Calculated properties

PBEsol predicts that the La2 Mg1 Mn1 O6 (11-20) surface (R-3, no. 148) (5.5 Å thick film) has a conduction band minimum below the vacuum level of 4.37 eV.
PBEsol gives the La3 N3 Pd2 Si2 (100) surface (I4/mmm, no. 139) (3.9 Å thick film) a conduction band minimum below the vacuum level of 1.83 eV.